[DFT (r2SCAN)] YTi₃N₅ (space group Pbam, #55): formation energy = -1.71 eV/atom
[r2SCAN+rVV10] Bi₄Sn₂Te₉ (space group C2/m, #12), no spin: formation energy = -0.24 eV/atom